## [Cu(H2O)6]²⁺ + N2H4 ⇌ [Cu(N2H4)(H2O)5]²⁺ + H2O in water, ligand, in any protonation state: hydrazine
ωB97M-V/SMD//B3LYP-D4 with no outer waters results
remark: this method missed its lab check; the method's mean absolute error on like measurements is 8.1 log units
log10 of the association constant at 25 °C: 8.0
standard Gibbs free energy of reaction at 25 °C: -45.7 kJ/mol

## the aqueous equilibrium [Co(H2O)6]³⁺ + HPO4²⁻ ⇌ [Co(HPO4)(H2O)5]⁺ + H2O, ligand, in any protonation state: phosphate
ωB97M-V/SMD//B3LYP-D4 with 12 explicit outer waters plus a DLPNO-CCSD(T) correction found without them results
remark: the same calculation in ωB97M-V/SMD missed its lab check; the method's mean absolute error on like measurements is 2.3 log units
log10 of the association constant at 25 °C: 11.6

## binding of F⁻ to [CeF2(H2O)6]²⁺ in aqueous solution to form [CeF3(H2O)5]⁺ and H2O
ωB97M-V/C-PCM//B3LYP-D4 with no outer waters results
remark: the same calculation in ωB97M-V/SMD missed its lab check
log10 of the association constant at 25 °C: 27.2

## reaction [Cu(H2O)6]²⁺ + HO2⁻ ⇌ [Cu(HO2)(H2O)4]⁺ + 2 H2O in aqueous solution, ligand, in any protonation state: peroxide
LC-ωPBE-D3(BJ)/SMD//B3LYP-D4 with no outer waters results
remark: the same calculation in ωB97M-V/SMD missed its lab check; the method's mean absolute error on like measurements is 8.8 log units
log10 of the association constant at 25 °C: 18.0

## solution-phase equilibrium C2F3O2⁻ + [Cu(H2O)6]²⁺ ⇌ [Cu(C2F3O2)(H2O)5]⁺ + H2O (solvent: water), ligand, in any protonation state: trifluoroacetate
PBE0-D3(BJ)/SMD//B3LYP-D4 with 12 explicit outer waters results
remark: the same calculation in ωB97M-V/SMD missed its lab check; the method's mean absolute error on like measurements is 2.2 log units
log10 of the association constant at 25 °C: 3.0

## solution-phase equilibrium H3SiO4⁻ + [Zn(H2O)6]²⁺ ⇌ [Zn(H3SiO4)(H2O)5]⁺ + H2O (solvent: water), ligand, in any protonation state: silicate
DLPNO-CCSD(T)/CBS//B3LYP-D4 plus ωB97M-V/SMD solvation with no outer waters results
remark: the same calculation in ωB97M-V/SMD missed its lab check; the method's mean absolute error on like measurements is 9.5 log units
log10 of the association constant at 25 °C: 9.6

## the aqueous equilibrium [FeCl(H2O)5]²⁺ + Cl⁻ ⇌ [FeCl2(H2O)4]⁺ + H2O
ωB97M-V/C-PCM//B3LYP-D4 with no outer waters results
remark: the same calculation in ωB97M-V/SMD missed its lab check
log10 of the association constant at 25 °C: 11.5

## solution equilibrium [Ga(H2O)6]^3+ + C2H8N2 <=> [Ga(C2H8N2)(H2O)4]^3+ + 2 H2O with water as the solvent, ligand, in any protonation state: ethylenediamine
ωB97M-V/SMD//B3LYP-D4 with 12 explicit outer waters plus a DLPNO-CCSD(T) correction found without them results
remark: the same calculation in ωB97M-V/SMD missed its lab check; the method's mean absolute error on like measurements is 2.3 log units; a structure keeps a stray imaginary mode
log10 of the association constant at 25 °C: 14.7